With rev-vdW-DF2, we obtain for the band of the symmetric Hf-C stretch of CH bonded to two C and Hf (mixed with the skeletal bend at Hf bonded to five C and three O; one mode per cell) at the reacting site before the step O-Hf(C5H5)(OH)2* + H2O → O-Hf(OH)3* + CpH (earlier: HfCp(NMe2)3 binds at O-H and loses NMe2 as HNMe2, then H2O replaces the grafted group's NMe2 with OH, releasing HNMe2 (twice)) on OH-terminated α-cristobalite SiO2(101) with 4.9 single Si-OH groups per nm² (1.6 nm² surface cell) (remark: such values missed their lab check in r2SCAN+rVV10; less sure, as it couples to atoms that were held) a harmonic wavenumber of 293 cm-1.